## Σ5 (310)[001] symmetric tilt grain boundary in bcc Mo
RPBE results
remark: not checked against measurements
W_sep (work of separation): 4.23 J m⁻²

## atomic O on F-precovered Ir(111) (13.6 F/nm²), surface cell area 1.03 nm²
optB88-vdW//rev-vdW-DF2 results
remark: the same calculation in rev-vdW-DF2 missed its lab check on clean surfaces
formation energy relative to H2O(g) and H2(g): 1.35 eV
shift in adsorption energy vs. the clean surface (positive if weaker): 0.95 eV

## Al(CH3CH(CH2)CH3)3Cl adsorbed on Al-terminated θ-CuAl2(001)
rev-vdW-DF2 results
remark: this method missed its lab check
ΔEf [Al(s), CH4(g), HCl(g), H2(g) reference]: 4.78 eV

## bare W(110), reaction CHO2* → H* + CO2 at a full inhibitor layer of HCOOH (bound by HCOOH → CHO2* + ½ H2; 7.4 per nm²), 1.48 nm² cell
RPBE//r2SCAN+rVV10 results
remark: r2SCAN+rVV10 missed its lab check on layers' densities and losses
reaction energy excluding product desorption: 0.51 eV
overall reaction energy to the desorbed, non-interacting products: 0.59 eV
desorption energy E_des of the gas-phase product: 0.08 eV

## amorphous oxide of In and Zn in the atomic ratio 1:2, In atom (neighbours O at 2.13, 2.15, 2.18, 2.19 and 2.46 Å; H at 1.86 Å; nearest metal Zn at 3.10 Å; 1.86 Å from the defect) at interstitial H (charge -1; as H on metal; nearest metals In at 1.9 Å, In at 1.9 Å, In at 3.1 Å, Zn at 3.1 Å and Zn at 3.2 Å)
r²SCAN results
remark: such values missed their lab check, which had only other elements; a learned potential made the glass; usually not the lowest form at this charge
¹¹⁵In quadrupolar coupling constant C_Q: 205 MHz
quadrupolar asymmetry parameter ηQ: 0.28

## the reaction C2H4* → 2 CH2* on Al-terminated γ-TiAl(110)
rev-vdW-DF2 results
TS bond distance of the cleaving C–C bond: 2.03 angstrom
magnitude of the imaginary frequency at the transition state in the rigid-slab approximation: 544 cm-1
net Bader charge of the adsorbate at the transition state: -1.86 e
ZPE correction to Ea,fwd: -0.06 eV

## N on O's site in amorphous InGaZnO4 of low density (4.75 g/cm³), at an O site originally bonded to Ga at 1.84 Å, Ga at 2.02 Å, In at 2.25 Å, Zn at 2.35 Å, Fermi level at the conduction band minimum, against ½N2 and ½O2
HISS results
remark: a learned potential made the glass; not checked against measurements, and a related check on crystals missed; a single hole may be bound too weakly; one site in one model
ΔEf (charge 0): 4.74 eV

## amorphous SiO2 film surface with an areal OH density of 4.1/nm², reaction O-H* + AlMe2(OiPr) → O-AlMe2* + iPrOH (AlMe2(OiPr) = isopropoxodimethylaluminium) at a full inhibitor layer of (dimethylamino)trimethylsilane (bound by SiMe3(NMe2) + H* → SiC3H9* + C2H7N; 2.8 per nm²), cell footprint 1.45 nm², gas pressure set to 10 Pa
transition-state theory on HSE06-D3(BJ)//r2SCAN+rVV10 results
remark: not checked against measurements; one patch of a glass that a learned potential made; the slab has a lower form; with estimated vibrations
log10 of the net rate per site in s⁻¹ at 150 °C, ignoring competing reactions: -6.9
log10 of the net rate per site in s⁻¹ at 250 °C, ignoring competing reactions: -6.5
log10 of the net rate per site in s⁻¹ at 350 °C, ignoring competing reactions: -6.1

## the aqueous cleavage of the Si-O bond of SiF3-OSi(OH)3 (a cluster model of SiO2) by NH3, 3 further explicit waters, etchant at 1 mol/L, associative path
ωB97M-V/C-PCM//B3LYP-D4 results
remark: this method missed its lab check
Gibbs free energy change from the separated reactants to the fourth intermediate (an adduct) at 25 °C: 11.9 kJ/mol
Gibbs energy at 25 °C of the fifth transition state, in which the silicon–oxygen bond breaks, measured from the separate reactants: 22.8 kJ/mol
Gibbs free energy of the product complex relative to the separated reactants at 25 °C: 4.7 kJ/mol

## zinc blende gallium phosphide, H_i diffusion, path: the lowest for long-range travel, charge -1
HSE06 results
remark: not checked against measurements
activation energy for migration: 0.98 eV
activation volume for migration (positive when the barrier increases with pressure): -0.4 Å^3
dE_m/dε for in-plane biaxial strain, (001) plane (ε > 0 in tension): 2 meV/%
minimum strain derivative of the migration barrier over orientations, uniaxial stress along [110] (tensile strain positive): -26 meV/%
highest change in migration barrier per unit tensile strain over all orientations, uniaxial stress along [110]: 29 meV/%

## P_Si substitutional defect at the (114) symmetric [1-10]-tilt grain boundary in C11b WSi2, substitutional at the most compressed Si site, one solute per 0.82 nm²
r²SCAN results
remark: not checked against measurements
impurity segregation energy with respect to a substitutional lattice site in bulk WSi2 (negative if bound): -0.24 eV

## an O vacancy near the interface of amorphous HfO2 on amorphous InGa3Zn2O8, 5.8 Å into the amorphous HfO2 from interface 1, total charge +2, reaction: H in the O vacancy + H on a nearby anion → the vacancy + H2
r²SCAN results
remark: one path at one site in one model; only H's modes are counted; not checked against measurements
ZPE correction to the forward barrier (H): -0.126 eV
ΔZPE of the forward barrier for D: -0.089 eV
zero-point shift of the backward barrier, protium: -0.073 eV
ΔZPE‡_rev (D): -0.052 eV
zero-point energy correction to the reaction energy, with hydrogen: -0.052 eV
zero-point vibrational energy (ZPVE) correction to the energy of reaction, deuterium case: -0.037 eV

## gas-phase dissociative ionization e⁻ + SiMe(OMe)3 → Si(OMe)3 + CH3⁺ + 2 e⁻
PBE0-D3(BJ)//ωB97X-D3(BJ) results
remark: not checked against measurements
0 K thermochemical limit for the reaction: 13.99 eV

## (11-21)[1-100] symmetric tilt grain boundary in AlB2-type TiB2
r2SCAN + Landauer transport results
remark: this method missed its lab check on pure metals' clean boundaries
specific resistance: 3.45 fΩ m²
average probability of electron reflection: 54.1 %
Landauer G/A: 0.1567 ×10¹⁵ S/m²

## orthorhombic (Pca2_1) Hf0.5Zr0.5O2(001) ferroelectric capacitor with Ti-terminated TiN(111) electrodes at zero bias, 8 cation planes thick, ordered alloy, rock-salt TiN strained to fit the film, abrupt single-domain model, polarization counted from cubic fluorite, with 1/2 O removed for each outermost cation at its top interface, polarized toward the top interface
TASK on r2SCAN+rVV10 geometries results
remark: the same calculation in HSE06 missed its lab check; the film became distorted at an interface
conduction-band offset from the electrode Fermi level (P away from the interface): 1.07 eV
conduction-band offset from the electrode Fermi level (P toward the interface): 0.81 eV
hole Schottky barrier height with polarization pointing away from the interface: 4.25 eV
Φp (P pointing toward the interface): 4.51 eV

## gaseous W(OH)3⁻, triplet, anion of: trihydroxotungsten
B2GP-PLYP-D3(BJ)//ωB97X-D3(BJ) results
remark: the singlet is spin-contaminated, so the true gap is probably about twice this; spin-contaminated
electronic energy of the singlet state with respect to the triplet state: 0.30 eV

## Si–O bond cleavage in Si(OH)F2-OSiH3 (SiO2 cluster model) by HO2⁻ in aqueous solution with the anion's O–O bond left intact, with 3 extra explicit water molecules and 1 M etchant, via an associative route
r2SCAN-D4/SMD//B3LYP-D4 results
remark: this method missed its lab check
free energy of activation ΔG_act (25 °C, max. rise from reactants or any prior minimum, even off-path): 72.1 kJ/mol
log10 of the reaction rate per bond in 1/s from the Eyring equation at 25 °C with 1 M etchant: 0.2

## In-Ga-Zn oxide (amorphous, 1:3:2 metal atomic ratio), O atom (bonded to 2 Ga and 1 Zn; 2.58 Å from the defect) at an O vacancy (charge 0; the missing O was bonded to 2 In, 1 Ga and 1 Zn; nearest metals In at 1.8 Å, In at 1.9 Å, Ga at 2.2 Å, Zn at 2.5 Å and Ga at 3.6 Å)
r²SCAN results
remark: such values missed their lab check; a learned potential made the glass; the sign means little, as η is near 1
electric quadrupole coupling constant C_Q of the O-17 nucleus: -4.55 MHz
quadrupolar asymmetry parameter ηQ: 0.99

## the reaction Rh(C2H4)(Cp)* → Rh(Cp)* + C2H4* on Rh(111)
RPBE//rev-vdW-DF2 results
remark: this method puts whole depositions too far uphill
reaction energy at infinite separation of the adsorbed species: -0.80 eV

## interstitial F at the coincidence interface of Al-terminated θ-CuAl2(001) with two sheets of graphene, one solute atom per 1.08 nm², matched at 3:20 surface cells, rotated by 15°, graphene strained by 3.5% and -0.4%
r2SCAN+rVV10 results
remark: the same calculation in r2SCAN missed its lab check; an idealized interface, with no sites tried inside the graphene
free-surface minus interface segregation energy per solute atom (Rice-Wang, negative = embrittling), with the solute on the CuAl2 fracture surface: -0.05 eV
change in interfacial work of separation ΔW_sep per area, solute on the CuAl2 side after fracture: -0.01 J m⁻²

## gaseous Pd(O2CH), name: (formato)palladium
PBE0-D3(BJ)//ωB97X-D3(BJ) results
remark: not checked against measurements; lacks the spin-orbit correction
EA_vert: 0.89 eV

## second intermediate in the aqueous cleavage of the Si-N bond of Si(NH2)2(OH)-NHSiH3 (a cluster model of silicon nitride) by HF with acetic acid, 3 further explicit waters, etchant at 1 mol/L, its parts already together, associative path; at this point: adduct
B3LYP-D4/C-PCM results
Si(central)–N(leaving) bond length: 1.717 angstrom
new-bond length d(Si–F): 1.650 angstrom
∠(new bond, bond to LG): 121 deg

## in-layer Ti interstitial defect in free-standing ML 2H-MoS2
HSE06 results
remark: the same atoms are lower as another defect; not checked against measurements
binding energy of the free neutral atom to the sheet (positive if bound): 0.66 eV

## gas-phase dissociative electron attachment e⁻ + In(NHMe) → In⁻ + NHMe
PBE0-D3(BJ)//ωB97X-D3(BJ) results
remark: not checked against measurements; an atom's spin-orbit lowering may be too small
0 K thermochemical limit for the reaction: 2.21 eV